Calculated properties

Compound; Space group; System; Functional; Remark; Result
Mo(N(CH3)2)4* → Mo(N(CH3)2)3* + N(CH3)2* on the Si-terminated Mo5Si3(110) surface; -; -; r2SCAN+rVV10//rev-vdW-DF2; this method puts whole depositions too far uphill; reaction energy with each species adsorbed separately -1.60 eV
gas-phase dissociative ionization e⁻ + V(NtBu)F3 → VF3⁺ + NtBu + 2 e⁻; -; -; B2GP-PLYP-D3(BJ)//ωB97X-D3(BJ); "not checked against measurements; the double hybrid and the other functionals disagree"; 0 K thermochemical limit for the reaction 14.76 eV
amorphous gallium zinc oxide with an atomic Ga:Zn ratio of 2:1; -; "Ga atom (bonded to 4 O; 3.57 Å from the defect) at interstitial H (charge -1; as H on metal; nearest metals Ga at 1.6 Å, Ga at 3.3 Å, Ga at 3.4 Å, Ga at 3.5 Å and Ga at 3.5 Å)"; r2SCAN; "not checked against measurements; a learned potential made the glass; usually not the lowest form at this charge; without the cell's charged background, about 0.2 eV higher per unit of positive charge; with the core hole its sign may differ"; "initial-state Ga 1s core-level shift (CLS) from the mean Ga binding energy in the defect-free film 0.00 eV; initial-state chemical shift of the Ga 1s XPS binding energy from the same atom's defect-free value -0.25 eV"
wurtzite AlN; -; substitutional Tc on the Al site, charge +1, spin 1/2, about Cs symmetry, nucleus: Al with 4 N at 1.89 to 1.91 Å, 3.22 Å from the atom with the most spin; PBEsol on HSE06 geometries; -; "²⁷Al quadrupolar coupling constant -1.71 MHz; Voronoi atomic spin population ρ 0.007 electrons"
wet-etch step in which H3PO4 in water breaks the Ta-O bond of the Ta2O5 cluster model TaO(OH)2-OTaO(OH)2; -; extra explicit waters: 3, etchant: 1 M, path: new group binds to the metal first; LC-ωPBE-D3(BJ)/SMD//B3LYP-D4; "this method missed its lab check; includes the metal's uptake of water; the metal may hold too few waters; forms with a further bridge, which can be much lower, were left out"; "relative free energy ΔG of IM1 at 25 °C (bond still intact, new ligand other than water at the metal centre, separated reactants taken as zero) -129.5 kJ mol⁻¹; ΔG(separated reactants → TS2) at 25 °C (H transfer) -99.5 kJ mol⁻¹"
ferroelectric orthorhombic HfO2; -; substitutional N on the O site neighboring substitutional Zr on the Hf site, charge +3, at a 3-fold site of O, C1 symmetry, local vibrational mode: the 2nd highest of 2, mainly a stretch of O-N; r2SCAN; "its lab check passed, but had no case like this; may lie within the host's longitudinal optical band"; "harmonic wavenumber 817 cm^-1; ν̃_harm (¹⁴N → ¹⁵N at the defect's N) 801 cm^-1; harmonic LVM frequency with one ¹⁶O located 1.46 Å from the defect N replaced by ¹⁸O 805 cm^-1"
bare (110) face of InP; -; "F atom (bonded to Mo; one of 6 alike) of intact adsorbed MoF6, 0.68 nm⁻² coverage"; HSE06 ΔSCF on r2SCAN+rVV10 geometries; "its lab check passed, but had no case like this; less sure, as electrons probably drifted into a level that the hole pulls down"; F 1s binding energy (referenced to the vacuum level of the adsorbate-free surface, calibrated to one measured line) 689.36 eV
zincite (ZnO); -; substitutional Ag on the Zn site neighboring substitutional Al on the Zn site, charge 0, C1 symmetry, local vibrational mode: the 2nd highest of 8; RPBE at r2SCAN's lattice; its lab check passed, but had no case like this; harmonic wavenumber 695 cm^-1
decomposition of CH3CH2I* to CH3CHI* + H* over Mo(110) in the presence of coadsorbed cyclopentadienyl (Cp) at 2.3 nm⁻²; -; A = 1.75 nm²; harmonic transition-state theory on optB88-vdW//rev-vdW-DF2; "the same calculation in rev-vdW-DF2 missed its lab check on clean surfaces' barriers; any barrier to entering the layer is left out; only an estimate, as no saddle converged; may be too fast, as any rise to the separated fragments isn't counted; a reactant or product has no intact minimum; further bonds break past the saddle"; log10 of the probability of reaction per impinging gas molecule at 300 °C, provided the layer does not block it 0.0
a-InGaZnO (In:Ga:Zn = 1:1:4); -; "Zn atom (bonded to 4 O; 2.09 Å from the defect) at an O vacancy (charge +2; the missing O was bonded to 1 Ga and 2 Zn; nearest metals Zn at 2.1 Å, Zn at 2.3 Å, Ga at 2.9 Å, Zn at 3.1 Å and Zn at 3.2 Å)"; r2SCAN; "such values missed their lab check; a learned potential made the glass"; "⁶⁷Zn quadrupolar coupling constant C_Q 29.1 MHz; asymmetry η_Q of the quadrupole coupling tensor 0.41"
the reaction CH3CH(CH)NCHCNC(CH3)CH3* → CH3C(CH3)NCCHN* + CH3CHCH* on Co/Si-terminated CoSi2(110); -; -; harmonic transition-state theory on RPBE//rev-vdW-DF2; -; "log10 of the rate constant of the forward reaction in s⁻¹ at 200 °C 6.5; log10 of the rate constant of the forward reaction in s⁻¹ at 300 °C 7.7; log10 of the rate constant of the forward reaction in s⁻¹ at 400 °C 8.6; log10 of the reverse rate constant in s⁻¹ at 300 °C, per site at unit coverages 1.5"
hydroxylated monoclinic ZrO2(-111) surface (4.5 bridging OH/nm²); -; "surface Zr atom (bonded to 6 O, and to O of the adsorbate; 1.3 Å below the adsorbate-free surface's top heavy atom) beside intact adsorbed MeSO3H, 0.75 nm⁻² coverage"; r2SCAN on r2SCAN+rVV10 geometries; "at best metastable, as a reacted form is lower; a bond of the surface opens"; "Bader charge on Zr in the ground state 2.68 e; Bader charge on Zr in the core-hole state, including the charge of the hole 2.72 e"
VSi2; P6_222; N_i diffusion, highest-energy TS for 3D migration, N coordination: 3 Si + 1 V; r2SCAN; -; "N Bader charge -2.10 e; Bader atomic volume of nitrogen 10.8 Å^3"
Au on Pd's site in amorphous Pd80Si20; -; mean over sites; PBEsol on r2SCAN geometries; "the same calculation in r2SCAN missed its lab check; a learned potential made the glass; sites were chosen for an easy hop of the host's atom"; activation energy of the vacancy hop relative to that of Pd itself (difference in barriers minus vacancy binding) -0.16 eV
C2H4 on the bare copper (100) surface; -; undissociated, 0.99 molecules/nm²; r2SCAN+rVV10; -; "E_def(surface) 0.09 eV; adsorbate strain energy (distortion/interaction analysis) 0.14 eV; ΔE_int of the deformed adsorbate and slab -1.00 eV; ΔE_c,nl on adsorption (nonlocal dispersion term) -0.25 eV; zero-point vibrational energy difference upon adsorption 0.03 eV; largest harmonic wavenumber of the adsorbed species 3192 cm^-1"
α-quartz SiO2; -; substitutional F on the O site neighboring a vacancy on the O sublattice, total magnetic moment 1 μB for q = +2 and 0 μB for q = +1, metastable configuration at q = +2; r2SCAN; "one charge is never the lowest (negative U); the pair isn't bound at some charges; one charge would lose its carrier to a band; such values missed their lab check"; "effective vibrational energy ħΩ of the charge +2 state along the +2/+1 configuration coordinate 25 meV; reorganisation energy λ for q = +1, starting at the q = +2 equilibrium geometry 2.61 eV; Huang–Rhys factor in charge state +1, starting from the geometry of charge state +2 53; effective vibrational energy ħΩ of the charge +1 state along the +2/+1 configuration coordinate 45 meV; PL FWHM (0 K, electron capture, initial charge +2) 0.78 eV"
the reaction HCOOH* → CHOH* + O* on Ir(111) precovered with 2.9 CH2CHCH2 per nm²; -; 1.03 nm² cell; rev-vdW-DF2; -; "O-C bond length in the transition state (breaking bond) 2.09 Å; abs(ν_imag) at the TS, rigid slab 297 cm^-1; net Bader charge of the adsorbate at the transition state -0.66 e; ZPE difference between transition state and initial state -0.02 eV"
F-modified TiN(100) (N → 3 F, 8.4 per nm²), initially bare; -; recoil ejection of F from the surface, outermost F atom with 1 F-Ti bond to the surface, recoil along the outward surface normal, 0.71 nm² cell, 0 K; r2SCAN; -; "interatomic distance in the F–Ti bond to the surface before momentum transfer 1.78 Å; Bader effective charge of the struck fluorine atom before momentum transfer -0.63 e; pre-recoil average Bader net charge of the titanium atoms bonded to it 2.08 e"
3C-SiC; -; substitutional Mg on the C site, zero net charge, vacancy-interstitial-type complex with magnesium off-center, concentration 1x10^20 cm^-3; HSE06 (partly with r2SCAN force constants) + T-matrix and Boltzmann transport; "the same calculation in r2SCAN missed its lab check; may not be converged in the phonon mesh; from a small supercell, whose images affect the defect strongly"; "LTC at 300 K with a 20 nm boundary MFP 24.6 W/mK; LTC at 300 K with a 100 nm boundary MFP 45.5 W/mK; LTC at 300 K with a 1000 nm boundary MFP 73.5 W/mK"
Ga2O3 with an amorphous structure; -; "O atom (bonded to 3 Ga; 3.78 Å from the defect) at an O vacancy holding one H (charge -1; as H on metal; the missing O was bonded to 3 Ga; nearest metals Ga at 1.5 Å, Ga at 1.7 Å, Ga at 2.0 Å, Ga at 3.1 Å and Ga at 3.3 Å)"; r2SCAN; "not checked against measurements; a learned potential made the glass; metals trap two of the electrons; without the cell's charged background, about 0.2 eV higher per unit of positive charge; with the core hole its sign may differ"; "initial-state O 1s core-level shift (CLS) from the mean O binding energy in the defect-free film 0.35 eV; initial-state chemical shift of the O 1s XPS binding energy from the same atom's defect-free value -0.07 eV"
HfZrO4; Pc; substitutional F on the O site neighboring substitutional Ga on the Hf site, polar orthorhombic phase, Hf and Zr in alternate (001) planes, charge -1, spin 1/2, on the O site with 2 Hf and 1 Zr at a mean 2.11 Å, about C1 symmetry, nucleus: Ga with 3 O at 1.97 to 2.00 Å, part of the defect and with the most spin; HSE06; "this charge is never the stable one; the isotropic part lacks core polarization"; "⁶⁹Ga isotropic hyperfine coupling 7521 MHz; dipolar hyperfine coupling T(⁶⁹Ga) (A∥ = A_iso + 2T) 45.3 MHz"
aqueous conversion of [Sc(C4H3O6)(H2O)4] (distorted capped trigonal prismatic, singlet, ligand bound by 1 alcohol O and 2 carboxyl O, protonated at alcohol O) to [Sc(C4H4O6)(OH)(H2O)2] (octahedral, singlet, ligand bound by 1 alcohol OH and 2 carboxyl O, protonated at alcohol O and coordinated alcohol O); -; "balanced by liquid water; ligand, in any protonation state: L-tartrate"; LC-ωPBE-D3(BJ)/SMD//B3LYP-D4 with no outer waters; not checked against measurements; standard Gibbs energy change at 25 °C -6.0 kJ mol⁻¹
the reaction Si2Cl6* → 2 SiCl3* on Si-terminated NbSi2(10-12) precovered with 7.8 Cl per nm²; -; 1.53 nm² cell; rev-vdW-DF2; "this method missed its lab check on clean surfaces' barriers; the surface itself rearranges; counts from the reactant's rearranged layer; the top may be too high, as its layer is in a higher form than the reactant's; the clean surface's value is doubtful; only an estimate, as no saddle converged"; transition-state energy relative to that on the clean surface, both referenced to the gas phase 4.01 eV
β-Si3N4(0001) with 6.0 NH2 and 6.0 NH per nm²; -; "O atom (in C5CrO5; bonded to C; 5.1 Å above the adsorbate-free surface's top heavy atom) of the adsorbed product of the step Cr(CO)6 → Cr(CO)5* + CO, coverage 0.67 per nm²"; r2SCAN on r2SCAN+rVV10 geometries; the product may have lower forms; "Bader charge on O in the ground state -1.17 e; Bader charge on O in the core-hole state, including the charge of the hole -0.67 e; increase in the adsorbate's Bader electron population with the core hole (an overestimate of the charge transfer) 0.14"